formula, space group, case, method, remark, result
baddeleyite-type hafnia, -, "pair made of a F interstitial defect and a Lu substitutional on Hf, charge state -2", r2SCAN meta-GGA, such values missed their lab check, "initial-state ΔBE(O 1s) vs. defect-free crystal (single atom at r = 3.1 Å from defect center) -0.42 eV; oxygen 1s initial-state core-level shift (CLS) in binding energy with respect to the pristine crystal, for the one atom with the lower value among 2 inequivalent types 3.3 Å from the center of the defect -0.56 eV; O 1s BE(defective) − BE(pristine), initial state only, single atom, higher-valued of 2 kinds of site at 3.3 Å from the defect centre -0.50 eV; initial-state ΔBE(O 1s) vs. defect-free crystal (single atom at r = 3.5 Å from defect center) -0.62 eV; initial-state ΔBE(O 1s) vs. defect-free crystal (single atom at r = 3.6 Å from defect center) -0.53 eV"
ordered Hf0.5Zr0.5O2, "Pc, no. 7", "pair made of an Y substitutional on Zr and a La substitutional on Hf, ferroelectric orthorhombic phase with alternating (001) planes of Hf and Zr, q = 0", r2SCAN meta-GGA, such values missed their lab check, initial-state ΔBE(O 1s) vs. defect-free crystal (single atom at r = 1.3 Å from defect center) -0.44 eV; initial-state ΔBE(O 1s) vs. defect-free crystal (single atom at r = 1.6 Å from defect center) 0.09 eV; initial-state ΔBE(O 1s) vs. defect-free crystal (single atom at r = 2.5 Å from defect center) -0.32 eV; initial-state ΔBE(O 1s) vs. defect-free crystal (single atom at r = 2.8 Å from defect center) -0.28 eV; initial-state ΔBE(O 1s) vs. defect-free crystal (single atom at r = 2.9 Å from defect center) -0.15 eV; initial-state ΔBE(O 1s) vs. defect-free crystal (single atom at r = 3.0 Å from defect center) -0.22 eV